{"compound": "YScO4", "space_group": "Cm", "system": "+2% biaxial strain in the (010) plane", "method": "HSE06+BSE", "binding energy Eb of the lowest-energy direct exciton [eV]": 1.212, "energy of the lowest optically active exciton [eV]": 4.195, "index of refraction n at a wavelength of 589 nm accounting for electron-hole attraction": 2.106}
{"compound": "BiAuKCs", "space_group": "Ama2, #40", "method": "DFT-r2SCAN", "remark": "doubtful", "mh* (harmonic average over directions) [m0]": 1.099}
{"compound": "MoSnS4", "space_group": "Cm, #8", "method": "rVV10", "E_form [eV atom⁻¹]": -0.45}
{"compound": "Sn2Si2CGe3", "space_group": "Amm2, #38", "system": "-1.5% uniaxial strain parallel to [001]", "method": "DFT-PBEsol", "remark": "without LO-TO splitting", "highest phonon wavenumber at q = 0 (without LO–TO splitting) [1/cm]": 514}